* amorphous InGaZnO₄ (a-InGaZnO₄), O atom (bonded to 2 In and 1 Ga; 2.88 Å from the defect) at an O vacancy holding one H (charge -1; as H on metal; the missing O was bonded to 3 In and 1 Ga; nearest metals In at 1.6 Å, In at 1.8 Å, In at 2.2 Å, Zn at 3.5 Å and Ga at 3.6 Å): LAK on r2SCAN geometries (remark: such values missed their lab check; a learned potential made the glass; metals trap two of the electrons, and in HSE06 such forms are almost never as stable as charge +1) ¹⁷O quadrupole coupling constant (C_Q) 3.65 MHz